First-principles data

We ran HSE06 on Sn on Si's site next to a vacancy of O in α-quartz SiO2 (P3221) (charge +1, spin 1/2, about C1 symmetry, nucleus: O with 1 Si at 1.60 Å and 1 Sn at 1.94 Å, 1.94 Å from the atom with the most spin) (remark: this charge is never the stable one) and found that its isotropic ¹⁷O hyperfine constant A$_{iso}$ is -74.2 MHz, its oxygen-17 anisotropic hyperfine constant b, defined by A∥ = a + 2b is -12.6 MHz, its e²qQ/h for ¹⁷O is -5.99 MHz, its electric field gradient asymmetry parameter is 0.28, its Voronoi spin population of the atom is 0.077 electrons and its s-orbital spin population in the atom's PAW sphere is 0.009 electrons.
When H$_{i}$–H$_{i}$ in polar orthorhombic hafnium oxide (Pca2$_{1}$) (charge +1, spin 1/2, about C1 symmetry, nucleus: O with 1 H at 1.04 Å and 3 Hf at 2.11 to 2.32 Å, 1.04 Å from the atom with the most spin) is calculated with PBEsol on HSE06 geometries (remark: this charge is never the stable one; the electron may be partly the host's own), the isotropic ¹⁷O hyperfine constant A$_{iso}$ is -94.9 MHz, the oxygen-17 anisotropic hyperfine constant b, defined by A∥ = a + 2b is -13.5 MHz, the e²qQ/h for ¹⁷O is -5.21 MHz and the Voronoi spin population of the atom is 0.087 electrons.